DFT-r2SCAN run on interstitial O in non-crystalline Ga2O3, at a site where it rests at charge 0 as a peroxide ion, with O bonded to Ga at 1.92 Å, Ga at 2.08 Å, and O bonded to Ga at 1.89 Å, Ga at 2.10 Å, Fermi level at the conduction band minimum, against ½O2 (remark: a learned potential made the glass; not checked against measurements, and a related check on crystals missed; one site in one model; includes a lasting rearrangement of the glass) finished: defect formation energy, q = -2 = -1.75 eV
HSE06 (relaxed in HSE06) run on a-InGaZnO4 (cooled at 3 K/ps) with interstitial F, at a site where it rests at charge -1 as a fluoride ion, with F bonded to Zn at 1.97 Å, Zn at 2.06 Å, Fermi level at the conduction band minimum, against ½F2 (remark: a learned potential made the glass; not checked against measurements; one site in one model) finished: defect formation energy, q = -1 = -3.14 eV
RPBE on rescaled r²SCAN geometries run on molybdenum (Im-3m, no. 229), unsupported nanowire of diameter 0.6 nm with its axis along [111], made, 5 atoms per repeat (remark: this method missed its lab check on elements' work functions) finished: workfunction ϕ = 3.98 eV
r²SCAN+rVV10 run on tetragonal P42/nmc ZrO2 with Be substituting 3.12% of the cation sites and charge-compensating vacancies on 1.56% of the O sites, clamped to the polar phase's (001) plane at +2% biaxial strain, in its own lowest orientation, one quasi-random Zr31BeO63 cell (remark: the tetragonal cell is distorted, and is tetragonal only on average) finished: mean Z* of Be = 2.05 e, mean Z* of Zr = 5.25 e, mean Z* of O = -2.62 e